First-principles data

PET-OMAD-S (machine-learned potential) gives trigonal ordered Ga₀.₅Al₀.₅P (space group P3m1, trigonal) a bulk modulus of 80 GPa.
PBEsol gives hexagonal NbSc₂B₆ (space group P6/mmm, hexagonal) a bulk modulus of 236 GPa.
HSE06 predicts that trigonal NbCu₂As₂ (space group P3̄m1, trigonal) has a bulk modulus of 128 GPa.
PBEsol gives rhombohedral MoVTa₂C₄ (space group R3m, rhombohedral) a bulk modulus of 336 GPa.
PET-OMat-S (machine-learned potential) gives rhombohedral ScAg₂NaCl₆ (space group R3, rhombohedral) a bulk modulus of 27 GPa.
PET-OMAD-S (machine-learned potential) predicts that orthorhombic Ti₂Zr₂SiGe (space group Imma, orthorhombic) has a bulk modulus of 121 GPa.
GFN1-xTB (tight binding) gives GaAl4P5 (space group I-4) a bulk modulus of 64 GPa.
PBEsol predicts that tetragonal ZnPtAgTa (space group I4̄m2, tetragonal) has a bulk modulus of 196 GPa.